Computed values

DFT-LDA gives the Br_{O} defect (site 4 of 5) in pseudowollastonite-type strontium metasilicate (substituted fraction x = 1/18) a total spin magnetic moment of the cell of 0.998 μB and a maximum spin magnetic moment on a single atom of 0.220 μB.

DFT (r2SCAN) gives the Cl_{O} defect in Ba6Ge2O (P21/c) (substituted fraction x = 1/4) a total spin magnetic moment of the cell of 1 μB and a maximum spin magnetic moment on a single atom of 0.042 μB.

DFT (PBEsol) gives the Vac_{Au}× defect in sodium aurate (NaAuO2) (P21/m) (32 atoms per supercell) a total spin magnetic moment of the cell of 2.993 μB and a maximum spin magnetic moment on a single atom of 0.323 μB.

DFT (PBEsol) predicts that Ta substituting for Hf in K2PbHfSe4 (P2/m) (1 in 4) has a total spin magnetic moment of the cell of 1 μB and a maximum spin magnetic moment on a single atom of 0.472 μB.

r2SCAN+D3(BJ) gives the Ra_{Rb} defect (site 1 of 2) in hexagonal rubidium hexafluorogermanate (P63mc) (substituted fraction x = 1/8) a total spin magnetic moment of the cell of 1 μB and a maximum spin magnetic moment on a single atom of 0.280 μB.

hybrid DFT (HSE06) gives Pb substituting for In in ScInS2 (R-3m) (1 in 7) (remark: doubtful) a total spin magnetic moment of the cell of 0.250 μB and a maximum spin magnetic moment on a single atom of 0.052 μB.

r2SCAN+D4 gives the Ga_{i}× defect in Ga5Al3P3As5 (P3m1) (48 atoms per supercell) (remark: doubtful) a total spin magnetic moment of the cell of 0.370 μB and a maximum spin magnetic moment on a single atom of 0.028 μB.

DFT (r2SCAN) gives the B_{i}× defect in NaSr4B3N6 (Im-3m) (28 atoms per supercell) a total spin magnetic moment of the cell of 1 μB and a maximum spin magnetic moment on a single atom of 0.083 μB.

DFT (r2SCAN) gives the Mn_{Hf} defect in c-hafnium(IV) nitride (substituted fraction x = 1/12) (remark: doubtful: the moment doesn't fit the electron count, so bands are partly filled on this k-mesh) a total spin magnetic moment of the cell of 3.942 μB and a maximum spin magnetic moment on a single atom of 3.495 μB.

PBEsol+SOC predicts that the Ti_{La} defect (site 2 of 2) in La2YScO6 (R3) (substituted fraction x = 1/6) has a total spin magnetic moment of the cell of 0.996 μB, a maximum spin magnetic moment on a single atom of 0.722 μB and a maximum absolute local orbital moment of 0.001 μB.

DFT-LDA gives the Cd_{Ga} defect in corundum-type gallium oxide (substituted fraction x = 1/28) a total spin magnetic moment of the cell of 0.999 μB and a maximum spin magnetic moment on a single atom of 0.101 μB.

r2SCAN+D3(BJ)-ATM gives the Vac_{Mg}× defect in MgCdZnSe3 (P3m1) (54 atoms per supercell) (remark: doubtful: the moment doesn't fit the electron count, so bands are partly filled on this k-mesh) a total spin magnetic moment of the cell of 1.621 μB and a maximum spin magnetic moment on a single atom of 0.336 μB.

vdW-DF-cx predicts that the Ru_{V} defect in palmierite-type barium orthovanadate (substituted fraction x = 1/8) has a total spin magnetic moment of the cell of 1 μB and a maximum spin magnetic moment on a single atom of 0.558 μB.

vdW-DF predicts that the Li_{Sn} defect in rutile tin dioxide (P42/mnm) (substituted fraction x = 1/8) (remark: doubtful) has a total spin magnetic moment of the cell of 3 μB and a maximum spin magnetic moment on a single atom of 0.418 μB.

rVV10 gives N substituting for O (site 2 of 3) in GeS2O8 (C2/m) (1 in 24) a total spin magnetic moment of the cell of 1 μB and a maximum spin magnetic moment on a single atom of 0.496 μB.

r2SCAN+rVV10 gives the Ga_{Cu} defect in CuPbF6 (P-1) (substituted fraction x = 1/4) a total spin magnetic moment of the cell of 2.074 μB and a maximum spin magnetic moment on a single atom of 0.758 μB.

DFT (PBEsol) predicts that the Ag_{Y} defect in hexagonal yttrium oxide (P-3m1) (substituted fraction x = 1/12) has a total spin magnetic moment of the cell of 2 μB and a maximum spin magnetic moment on a single atom of 0.587 μB.

DFT-LDA predicts that the P_{S} defect (site 2 of 4) in In3Ga5Se4S4 (P1) (substituted fraction x = 1/8) (remark: doubtful) has a total spin magnetic moment of the cell of 0.496 μB and a maximum spin magnetic moment on a single atom of 0.105 μB.

DFT (PBEsol) predicts that the Ba_{Rb} defect in Rb2PdH4 (I4/mmm) (substituted fraction x = 1/8) (remark: doubtful) has a total spin magnetic moment of the cell of 0.177 μB and a maximum spin magnetic moment on a single atom of 0.009 μB.

DFT (r2SCAN) predicts that the Vac_{Cd}× defect (site 3 of 5) in Cd5Zn3S7Se (P3m1) (48 atoms per supercell) (remark: doubtful) has a total spin magnetic moment of the cell of 0.478 μB and a maximum spin magnetic moment on a single atom of 0.101 μB.

r2SCAN+rVV10 gives the Nb_{Na}× defect (14-fold site) in Na3NbS2Se2 (Fmm2) (32 atoms per supercell) a total spin magnetic moment of the cell of 2 μB and a maximum spin magnetic moment on a single atom of 0.966 μB.

DFT-LDA gives the Ir_{Pt} defect in PtAgO2 (C2/m) (substituted fraction x = 1/6) (remark: doubtful) a total spin magnetic moment of the cell of 0.265 μB and a maximum spin magnetic moment on a single atom of 0.115 μB.

TASK gives the Te_{Bi} defect (site 1 of 2) in NaScBi2O6 (R3) (Te doping level: 25%) (remark: doubtful) a total spin magnetic moment of the cell of 0.998 μB and a maximum spin magnetic moment on a single atom of 0.173 μB.

DFT (PBEsol) gives the Mn_{Si} defect in orthorhombic zinc silicon nitride (substituted fraction x = 1/8) a total spin magnetic moment of the cell of 3 μB and a maximum spin magnetic moment on a single atom of 2.328 μB.